r2SCAN+rVV10 gives TlBaOBr in P21/m an enthalpy of formation of -2.0 eV per atom.
DFT (r2SCAN) gives Th3Si2 in No. 127 an enthalpy of formation of -0.7 eV per atom. Measurements on Th3Si2 (P4/mbm) find a formation enthalpy of -279.6 kJ/mol (298 K).